At the r²SCAN+rVV10 level, an otherwise clean Ru(0001) slab with adsorbed Hf(N(CH3)2)4 (coverage 0.99 per nm², intact) shows a shortest bond length between an Hf atom of the adsorbate and an Ru atom of the surface of 2.85 Å, a shortest bond length between an N atom of the adsorbate and an Ru atom of the surface of 2.22 Å, a largest change in hafnium-nitrogen bond length on adsorption of 0.109 Å, a largest change in carbon-nitrogen bond length on adsorption of 0.021 Å and a largest change in carbon-hydrogen bond length on adsorption of 0.018 Å.